DFT results

* AgCuSn (space group No. 139): PET-MAD-S 1.6 (machine-learned potential) bulk modulus 78 GPa
* SrIn2Al2 (space group Imm2), (100) surface, 9.4 Å film: r2SCAN+rVV10 WF 3.90 eV
* NbRu3Al2 (space group Cmmm), (010) surface, 6.4 Å film: DFT-PBEsol average DOS within approximately ±0.2 eV of the Fermi level 0.532 states/eV per atom
* Li2ClF (space group P4/mmm): r2SCAN+D3(BJ) volume per atom 12.5 Å³/atom
* NiAs-type PtBi (space group P63/mmc), (11-20) surface, 4.3 Å film: DFT (LDA) average DOS within approximately ±0.2 eV of the Fermi level 0.468 states/eV per atom
* SnCSi₁₀ (space group No. 21): DFT-PBEsol E_mix (ref. CSi₅ and SnSi₅, both I4̄m2) -31.54 meV/atom
* CdHgZn3S5 (space group R3m), (11-20) surface, 3.9 Å film: DFT-HSE06 calculated smallest direct gap 3.176 eV
* wurtzite MgSe (space group P63mc), (11-20) surface, 6.3 Å film: PET-OMat-S (machine-learned potential) surface energy γ 0.43 J/m2